DFT results

| compound | space group | system | functional | remark | result |
|---|---|---|---|---|---|
| isolated Mo atom dissolved in a-SiO₂ (OH:Si = 1:6) | - | charge state +1, EF at midgap, averaged over the lowest-energy site of each cell | r²SCAN+rVV10 on r²SCAN geometries | not checked against measurements; the glass is a bond-switching model; the glass settled further in some cells | solution energy (against bulk Mo) 2.59 eV; solution energy (against a free Mo atom) -3.40 eV |
| amorphous Nb2O5 | - | one H2 molecule, at one cell's lowest site, centred 2.79 Å from the nearest atom of the undisturbed glass, closest contact H to O 2.54 Å | rev-vdW-DF2 on r²SCAN+rVV10 geometries | not checked against measurements; a learned potential made the glass | solution energy (from the free gas, negative if bound) -0.10 eV |
| borophosphosilicate glass (BPSG) with 3 B and 2 P atoms per 14 Si atoms (Si₂₈B₆P₄O₇₅ cell) | - | one He atom, energetically preferred site in one glass model, centered 2.98 Å from the nearest atom of the unperturbed network, closest approach He–O at 2.98 Å | r²SCAN on r²SCAN+rVV10 geometries | not checked against measurements; the glass is a bond-switching model | solution energy (from the free gas, negative if bound) 0.00 eV |
| single interstitial Cu atom in a-HfAl₂O₅ | - | charge state +2, EF at midgap, averaged over the lowest-energy site of each cell | DD-PBE0 on r²SCAN geometries | not checked against measurements; a learned potential made the glass; the glass settled further in some cells | solution energy (against a free Cu atom) -2.06 eV |
| tungsten disilicide (WSi₂) | I4/mmm | In_W | r2SCAN | not checked against measurements; may not be converged with the cell's size | solution energy (against bulk In and bulk W) 5.53 eV |
| single interstitial K atom in a-Ru₅₀Ta₅₀ | - | largest-void insertion with ionic relaxation, mean of the per-site values | PBEsol on r²SCAN geometries | not checked against measurements; a learned potential made the glass | solution energy (against bulk K) 5.34 eV; solution energy at the easiest hop's saddle (against bulk K) 6.61 eV |
| hafnium (Hf) | P6₃/mmc | Co_Hf | PBEsol on r²SCAN geometries | not checked against measurements | solution energy (against bulk Co) 0.87 eV |
| low-density amorphous SiO₂ with a single Na interstitial | - | charge state +1, EF at midgap, averaged over the lowest-energy site of each cell | r²SCAN+rVV10 on r²SCAN geometries | not checked against measurements; the glass is a bond-switching model | solution energy (against bulk Na) -1.78 eV; solution energy (against a free Na atom) -2.91 eV |
| tungsten carbide (WC) | P6̄m2 | Moᵢ | RPBE on r²SCAN geometries | not checked against measurements | solution energy (against bulk Mo) 10.89 eV |
| single interstitial Ru atom in a-La₂Si₂O₇ | - | charge state +4, EF at midgap, averaged over the lowest-energy site of each cell | DD-PBE0 on r²SCAN geometries | not checked against measurements; a learned potential made the glass | solution energy (against a free Ru atom) -1.17 eV |
| zirconium nitride (ZrN) | Fm3̄m | Niᵢ | r2SCAN | not checked against measurements | solution energy (against bulk Ni) 5.82 eV |
| PSG with a 1:8 P:Si atomic ratio (modeled as Si₃₂P₄O₇₄) | - | one Xe atom, energetically preferred site in one glass model, centered 2.72 Å from the nearest atom of the unperturbed network, closest approach Xe–O at 2.98 Å | r²SCAN+rVV10 | not checked against measurements; the glass is a bond-switching model | solution energy (from the free gas, negative if bound) 0.29 eV; zero-point correction to the solution energy 0.01 eV |
| single interstitial In atom in a-SiO₂ | - | charge state +3, EF at midgap, averaged over the lowest-energy site of each cell | r²SCAN+rVV10 on r²SCAN geometries | not checked against measurements; a learned potential made the glass | solution energy (against bulk In) 6.32 eV; solution energy (against a free In atom) 3.68 eV |
| ruthenium aluminide (RuAl) | Pm3̄m | Au_Al, chemical-potential range limited by precipitation of the pure elements or by vacancies forming spontaneously, without other compounds as competing phases | PBEsol on r²SCAN geometries | not checked against measurements | solution energy (Ru-rich, Au from bulk Au) 1.33 eV; solution energy (Al-rich, Au from bulk Au) 2.58 eV |
| extra Li atom in densified amorphous SiO₂ | - | charge state +1, EF at midgap, averaged over the lowest-energy site of each cell | PBEsol on r²SCAN geometries | not checked against measurements; the glass is a bond-switching model | solution energy (against bulk Li) -1.91 eV; solution energy (against a free Li atom) -3.59 eV |
| Si₂₈B₂₄N₅₄C₈H₁₀ model of amorphous SiBCN with 8 at.% hydrogen | - | one H2 molecule, deepest energy well in a single cell, centered 2.39 Å from the closest atom of the undisturbed matrix, with a closest H–H contact of 2.31 Å | rev-vdW-DF2 on r²SCAN+rVV10 geometries | not checked against measurements; the glass is a bond-switching model; for the intact gas, which may also react with the glass | solution energy (from the free gas, negative if bound) -0.18 eV |